DFT results

[DFT (r2SCAN)] c-silicon, B interstitial defect (B_i): distance from the B atom to its nearest neighbour, Si (charge -1) = 1.95 Å